First-principles data

| compound | symmetry | case | method | remark | substitution energy [eV] |
|---|---|---|---|---|---|
| NiPt8La3 | #166 | Zr atom occupying a La lattice site (20-fold site), 1-in-12 replacement | SOGGA | doubtful: it includes the strain energy of another functional's geometry | 1.72 |
| Ni2GeO4 | Fd-3m | P substituting for O, 1 in 32 | r²SCAN+rVV10 | - | 5.47 |
| Al7GaP3As5 | #6 | Cd atom occupying an Al lattice site (site 6 of 7), 1-in-14 replacement | r²SCAN | - | 1.84 |
| Ag2Cu | P3m1 | Pt substituting for Ag (site 6 of 6), 1 in 24 | GGA-PBEsol | - | -0.33 |
| CaScNi2Al4 | Amm2 | Cd substituting for Ca, 1 in 4 | r²SCAN+rVV10 | - | 0.82 |
| InTlK2O4 | #10 | Ga atom occupying a Tl lattice site, 1-in-6 replacement | LDA | doubtful: it includes the strain energy of another functional's geometry | -2.54 |
| Ni5PtMn2 | #55 | Ga atom occupying a Pt lattice site, 1-in-4 replacement | SevenNet-0 (machine-learned potential) | - | -0.28 |
| Al7P3As4 | #160 | Ge atom occupying an Al lattice site (site 2 of 7), 1-in-21 replacement | r²SCAN+D3(BJ) | - | 2.23 |
| LiNbO3-type TiMgO3 | #161 | Fe atom occupying a Mg lattice site, 1-in-8 replacement | r²SCAN+rVV10 | - | 3.57 |
| Pd5Fe4 | #139 | Co atom occupying a Fe lattice site, 1-in-12 replacement | r²SCAN | doubtful: the result may have an error that comes from the set-up or the analysis | -0.25 |
| SrNb2O6 | P21/c | S substituting for O (site 5 of 6), 1 in 24 | r²SCAN | - | 4.00 |
| AlRhY4 | #216 | Ge atom occupying an Al lattice site, 1-in-4 replacement | GGA-PBEsol | - | -0.50 |
| TiAl2 | I41/amd | Li substituting for Ti, 1 in 8 | optB88-vdW | doubtful: it includes the strain energy of another functional's geometry | 0.98 |
| ZnGaNO | Pca21 | Ti substituting for Ga, 1 in 8 | GGA-PBEsol | doubtful | -1.30 |
| TaSn2S3Se3 | P3m1 | As substituting for Se (site 1 of 3), 1 in 12 | PET-OMAD-S (machine-learned potential) | doubtful: it includes the strain energy of another functional's geometry | 1.47 |
| RaAs3 | #12 | Cs atom occupying a Ra lattice site, 1-in-8 replacement | PET-MAD-S 1.6 (machine-learned potential) | - | 1.15 |
| KAuC2 | P4/mmm | Ag substituting for Au, 1 in 8 | mBEEF | doubtful: it includes the strain energy of another functional's geometry | 0.77 |
| Al2InC | #194 | Pb atom occupying an In lattice site, 1-in-8 replacement | PET-MAD-S 1.6 (machine-learned potential) | - | 0.48 |
| Zn4Hg3CdTe8 | #25 | In atom occupying a Hg lattice site (site 2 of 2), 1-in-6 replacement | GGA-PBEsol | - | 0.33 |
| D019 Co3Mo | - | Pb atom occupying a Co lattice site, 1-in-18 replacement | GGA-PBEsol | - | 3.13 |
| 6R-TaS2 | - | Na atom occupying a Ta lattice site (site 2 of 2), 1-in-8 replacement | PET-OMAD-S (machine-learned potential) | doubtful: it includes the strain energy of another functional's geometry | 3.72 |
| cubic SnBaO3 | - | Hf atom occupying a Sn lattice site, 1-in-8 replacement | GGA-PBEsol | - | -5.93 |
| Hf2Ge | I4/mcm | W substituting for Ge, 1 in 8 | PET-OMAD-S (machine-learned potential) | - | 3.24 |
| Pd2Ta | #71 | Cu atom occupying a Pd lattice site, 1-in-18 replacement | GGA-PBEsol | - | 0.74 |
| AlPO4 | #63 | Sn atom occupying a P lattice site, 1-in-8 replacement | HSE | - | 7.73 |
| Al3In2PAs4 | #119 | Si atom occupying an As lattice site (site 1 of 2), 1-in-12 replacement | MACE-MPA-0 (machine-learned potential) | - | 1.41 |
| Cu4AgTi | #216 | Li atom occupying a Cu lattice site, 1-in-16 replacement | r²SCAN | - | 0.17 |
| In8P4As3Sb | #8 | Sn atom occupying an In lattice site (site 7 of 8), 1-in-16 replacement | HSE | doubtful: it includes the strain energy of another functional's geometry | 1.25 |
| Ga3VO7 | R3m | Ti substituting for Ga, 1 in 9 | r²SCAN | - | -2.95 |
| PdRh2 | #164 | Zn atom occupying a Pd lattice site, 1-in-9 replacement | r²SCAN | - | -1.21 |
| Mg2SiO4 | #36 | Pd atom occupying a Mg lattice site (4-fold site), 1-in-12 replacement | LDA | doubtful: it includes the strain energy of another functional's geometry | 5.97 |
| AlAu3Mn2 | #99 | Pt atom occupying an Au lattice site (next to 4 Al, 1 Au and 5 Mn), 1-in-12 replacement | r²SCAN | - | -1.14 |